Simulation summary

SiH2I adsorbate on delta-Ni2Si(100) indexed with b < a < c, Ni termination, precovered with Cl at 5.7 nm⁻² (cell cross-section 1.05 nm^2) was studied in rev-vdW-DF2, where its adsorbate net charge from Bader charge analysis equals 0.28 e, its work-function difference between the surface with and without the adsorbate equals -0.36 eV and its highest harmonic wavenumber of the adsorbate equals 2184 cm^-1.
atomic H adsorbed on Al-terminated γ-TiAl(110) precovered with 4.4 N(CH3)2 per nm² (cell cross-section 1.37 nm^2) was studied in rev-vdW-DF2, where its adsorbate net charge from Bader charge analysis equals -0.77 e, its work-function difference between the surface with and without the adsorbate equals 0.01 eV and its highest harmonic wavenumber of the adsorbate equals 1249 cm^-1.
Within r²SCAN+rVV10, HCOOH/Ni(111), clean surface (undissociated, 1.20 molecules/nm²) is found to have a Q_Bader(adsorbate), net of -0.06 e, a ΔΦ_ads of -0.77 eV and an absolute value of the Hirshfeld magnetic moment on the adsorbate of 0.01 μB.
Within rev-vdW-DF2, SiHCl3 on the Si-terminated (111) facet of TiSi2 (C54 structure) after preadsorption of 3.7 N(CH3)2 per nm² (cell cross-section 1.36 nm^2) is found to have an adsorbate net charge from Bader charge analysis of -0.02 e, a work-function difference between the surface with and without the adsorbate of 0.22 eV and a highest harmonic wavenumber of the adsorbate of 2212 cm^-1.